At the DD-r²SCAN level, the vacancy–B complex (V_O–B_Si) in hafnon (HfSiO4) (ground-state structure at each charge state q) (remark: not checked against measurements) shows a transition level above valence band (+1/0) of 5.60 eV, a pressure coefficient of the transition level's height above the valence band (+1/0) of -1 meV/GPa and a pressure coefficient of the transition level's depth below the conduction band (+1/0) of 26 meV/GPa. According to DD-r²SCAN, C on Al's site next to C on Al's site in α-Al2O3 (R-3c) (in its lowest form at each charge) (remark: not checked against measurements) has a transition level above valence band (+4/+3) of 1.12 eV, a pressure coefficient of the transition level's height above the valence band (+4/+3) of -18 meV/GPa and a pressure coefficient of the transition level's depth below the conduction band (+4/+3) of 68 meV/GPa. At the r²SCAN+rVV10 with spin–orbit coupling level, a single Ti atom adsorbed on a free-standing β-arsenene monolayer (remark: depends on the cell's size; such values missed their lab check) shows a transition level above valence band (+1/0) of 0.01 eV, a transition level below conduction band (+1/0) of 1.79 eV and a transition level relative to the vacuum level (+1/0) of -5.54 eV. According to dielectric-dependent range-separated hybrid r²SCAN, molybdenum ad-atom on a single freestanding sheet of 2H-phase MoSe2 (remark: the same atoms are lower as another defect; such values missed their lab check) has a transition level above valence band (+1/0) of 1.24 eV, a transition level below conduction band (+1/0) of 1.19 eV, a transition level relative to the vacuum level (+1/0) of -4.74 eV, a transition level above valence band (0/-1) of 2.17 eV, a transition level below conduction band (0/-1) of 0.27 eV and a transition level relative to the vacuum level (0/-1) of -3.82 eV. At the DD-r²SCAN level, vanadium replacing Si in 4H-SiC (Si_k site, net magnetic moment 1 μB when the charge is 0 and 2 μB when it is -1) shows a transition level above valence band (0/-1) of 2.04 eV and a transition level below conduction band (0/-1) of 1.47 eV. According to r²SCAN+rVV10, Pt on S's site in free-standing monolayer 2H-MoS2 (remark: such values missed their lab check) has a transition level above valence band (0/-1) of 1.94 eV, a transition level below conduction band (0/-1) of -0.17 eV and a transition level relative to the vacuum level (0/-1) of -4.22 eV. According to r²SCAN, Sr_i in amorphous Al2O3 (averaged over cells with only the lowest-energy site of each counted) (remark: not checked against measurements; a learned potential made the glass; charge or spin leaves the guest in some cells; a charge between them is left out, as it didn't stay on the guest) has a transition level above valence band (+2/0) of 3.81 eV. According to DD-RSH-CAM, C replacing O in monoclinic HfO2 (Wyckoff 4e, neighbour shell 3 × Hf + 1 × O, d_avg = 2.19 Å) (remark: a charge may not be stable) has a transition level above valence band (+1/0) of 3.87 eV, a transition level below conduction band (+1/0) of 2.91 eV, a transition level above valence band (0/-1) of 3.99 eV and a transition level below conduction band (0/-1) of 2.79 eV. At the r²SCAN level, Pt replacing Ga in cubic GaAs (spin state with total moment 1 μB for defect charge 0 and 0 μB for defect charge -1) (remark: the spin is unsure; this method missed its lab check) shows a transition level above valence band (0/-1) of 0.60 eV and a transition level below conduction band (0/-1) of 0.36 eV. At the DD-r²SCAN level, Sb replacing N in β-Si3N4 (N site with Si coordination number 3 and average bond distance 1.74 Å, supercell moment 1 μB for charge +1, 0 μB for charge 0) (remark: it has rearranged away from the named sites; one charge is never the lowest (negative U)) shows a transition level above valence band (+1/0) of 2.33 eV and a transition level below conduction band (+1/0) of 4.62 eV. At the r²SCAN+rVV10 with HSE06 band edges level, B replacing Se in 2H-WSe2 (P63/mmc) shows a transition level above valence band (0/-1) of 0.30 eV and a transition level below conduction band (0/-1) of 1.20 eV. According to DD-RSH-CAM, B replacing P in cubic InP (F-43m) has a transition level above valence band (0/-1) of 0.40 eV, a transition level below conduction band (0/-1) of 1.05 eV, a transition level above valence band (-1/-2) of 0.67 eV and a transition level below conduction band (-1/-2) of 0.79 eV.